Simulation summary

We ran a hydrogen-like model (on r2SCAN's band mass) on Ru on the Ir site in Ir$_{3}$Si$_{5}$ [P2$_{1}$/c] (remark: a hydrogen-like estimate) and found that its acceptor level position above E$_{v}$ is 0.01 eV and its deepest defect transition level, from the nearer of the VBM and CBM is 0.01 eV.

We ran r2SCAN, against HSE06's band edges on Mn on the Al site in CuCdAlS$_{3}$ [Cm] and found that its acceptor level position above E$_{v}$ is 0.71 eV, its deepest defect transition level, from the nearer of the VBM and CBM is 0.71 eV, its peak emission energy E$_{em}$ of the defect is 1.12 eV and its classical capture barrier height in the configuration coordinate diagram is 3.33 eV.